Computed values

| crystal | space group | case | method | remark | result |
|---|---|---|---|---|---|
| Mg4PdPt2 | R-3m | - | PBEsol | - | heat of formation -0.7 eV per atom |
| orthorhombic CoSeS | Pmn2_1 | spin-polarized, FM | PBEsol | - | near-Fermi-level density of states (DOS, window half-width ≈ 0.4 eV) 0.729 states/eV per atom; degree of spin polarisation around EF 1.62 %; largest on-site spin moment 0.228 μ_B |
| Si6H22N2O6P2 | P21/c | - | MACE-MPA-0+D3(BJ) (machine-learned potential) | doubtful: it relaxed to a cell whose proportions differ from the given one's by over 8% | lowest zone-center optical phonon frequency (negative if imaginary) 24.93 cm^-1 |
| tetragonal CsKCa2Sb2 | P4mm | - | TPSS | - | optical transition energy (median) 3.452 eV |
| monoclinic Gd2Zn2Cu | C2/m | - | PBEsol | - | longitudinal wave speed cL in a polycrystal 3.392 km/s; polycrystalline transverse sound velocity 1.564 km/s; elastic Debye temperature θD 192.4 K |
| ZrTaCoNi3 | Cc | - | SevenNet-0 (machine-learned potential) | - | bulk elastic modulus 195 GPa |
| Mg2CdS2Te | Cmc21 | - | HSE06 | - | calculated bandgap energy 3.1 eV |
| Au3InSb2 | Cmcm | -1% uniaxial strain along [100] | r2SCAN | - | lattice parameter along the a axis 13.05 angstrom; unit-cell edge length b 7.650 angstrom; lattice constant c 5.591 angstrom; D_calc 11.30 g cm⁻³; average nearest-neighbor distance ⟨dNN⟩ 2.833 angstrom; shortest In–X distance (X in the first shell) 2.878 angstrom |
| orthorhombic Au2Ag2Ga | Cmcm | - | SevenNet-l3i5 (machine-learned potential) | - | heat of formation -0.1 eV per atom |
| tetragonal HfPdAu | I4mm | - | HSE06 | - | bulk elastic modulus 172 GPa |
| cubic CrSn12 | Im-3 | - | SevenNet-l3i5 (machine-learned potential) | - | heat of formation 0.1 eV per atom |
| tetragonal Pd4NiAuIn6 | I4/mmm | - | PBEsol | - | lowest zone-center optical phonon frequency (negative if imaginary) 15.86 cm^-1 |